DFT results

formula; space group; method; remark; result
orthorhombic BaVSeS2; Amm2, orthorhombic; DFT-r2SCAN; -; average volume per atom 23.5 Å^3/atom
orthorhombic Rb4OTe; Cmcm, orthorhombic; r2SCAN+rVV10; -; "computed Eg^dir 1.44 eV; computed band-gap energy (incl. SOC) 1.41 eV"
monoclinic K6H3ClF2; C2/m, monoclinic; DFT-r2SCAN; -; "electron effective mass for density of states calculations 0.58 m_e; 300 K effective density of conduction-band states NC 1.1e+19 cm^-3; energy distance from the lowest conduction band to the next 0.83 eV; valence-band hole effective mass 9.5 m_e; hole DOS effective mass 17 m_e; effective DOS Nv (T = 300 K) 1.7e+21 cm^-3"
Au2Se3; C2/c; r2SCAN+rVV10; elastically unstable; "44 component of the elastic stiffness tensor in Voigt notation 19.9 GPa; 55 component of the elastic stiffness tensor in Voigt notation 6.0 GPa; 66 component of the elastic stiffness tensor in Voigt notation 4.1 GPa; 15 component of the elastic stiffness tensor in Voigt notation -9.2 GPa; 25 component of the elastic stiffness tensor in Voigt notation 5.3 GPa; 35 component of the elastic stiffness tensor in Voigt notation 0.3 GPa"
orthorhombic BaGa2Te2Se2; Cccm, orthorhombic; r2SCAN+rVV10; -; "formation energy relative to the convex hull 19 meV atom⁻¹; crystal binding energy relative to isolated atoms 3.76 eV per atom; volumetric mass density 5.09 g/cc; energy of formation including the spin-orbit interaction -1.080 eV per atom"
rhombohedral LiPd2Al4; R-3m, rhombohedral; DFT-r2SCAN; -; "real part of the relative permittivity at 633 nm -9.0; imaginary dielectric function ε2(633 nm) 2.6"
tetragonal LaCoP; I41md, tetragonal; DFT-r2SCAN; -; "interband imaginary permittivity ε″ at 0.5 eV 13; interband imaginary permittivity ε″ at 0.75 eV 20; interband imaginary permittivity ε″ at 1 eV 18; interband imaginary permittivity ε″ at 1.25 eV 23; interband imaginary permittivity ε″ at 1.5 eV 26; interband imaginary permittivity ε″ at 2 eV 16"
orthorhombic VFe6Si5; Immm, orthorhombic; DFT-r2SCAN; -; formation energy -0.30 eV per atom
CaY3Mg2; P4/mmm; DFT-r2SCAN; -; "shortest Y–Mg bond length 3.27 Å; shortest Ca–Y bond length 3.80 Å"
orthorhombic Ra(OH)2·3H2O; Pnma, orthorhombic; r2SCAN+rVV10; -; "computed Eg^dir 5.14 eV; computed band-gap energy (incl. SOC) 5.13 eV"
C19H16AuClN2; Cc; r2SCAN+rVV10; -; "2p orbital population per C atom (occupied states) 2.8; barycentre of the filled part of the C 2p band referenced to the valence band edge Ev -4.88 eV; 3p orbital population per Cl atom (occupied states) 5.6; barycentre of the filled part of the Cl 3p band referenced to the valence band edge Ev -1.98 eV"
orthorhombic Co2ZrSi; Cmcm, orthorhombic; DFT-r2SCAN; -; "mean Bader charge on cobalt atoms -0.63 e; mean Bader charge on zirconium atoms 1.59 e; mean Bader charge on silicon atoms -0.33 e"
orthorhombic CsTb2Ag3Se5; Cmcm, orthorhombic; r2SCAN+rVV10 shifted to the HSE06 gap; -; "RI at 589 nm (along a) 2.94; refractive index at 589 nm for light polarized along b 2.89; refractive index nc at 589 nm 3.02"
Hg4MnTe5; I-4; r2SCAN+rVV10; -; abs(m_spin) on Mn (SOC) 4.33 μ_B
trigonal TaNbCTe2; P3m1, trigonal; r2SCAN+rVV10; -; "orbital-resolved DOS at EF for Ta 5d (eV⁻¹ per Ta atom) 0.27; orbital-resolved DOS at EF for Nb 4d (eV⁻¹ per Nb atom) 0.32; orbital-resolved DOS at EF for C 2p (eV⁻¹ per C atom) 0.024; orbital-resolved DOS at EF for Te 5s (eV⁻¹ per Te atom) 0.004; orbital-resolved DOS at EF for Te 5p (eV⁻¹ per Te atom) 0.12"
tetragonal Y5SnSi2; I4/mcm, tetragonal; DFT-r2SCAN; metallic, and in good metals electrons carry most of the heat; "Pugh's ratio B/G 1.57; longitudinal sound velocity 4.93 km s⁻¹; transverse acoustic velocity 2.90 km s⁻¹; average speed of sound 3.21 km s⁻¹; θ_Debye 323 K; theoretical minimum κL 0.68 W/mK"